{"compound": "NaCdAs", "space_group": "P-62m", "method": "derived from the RPA on a second structure type (on r²SCAN's orbitals)", "absolute RPA energy difference from the half-Heusler form [meV per atom]": 13}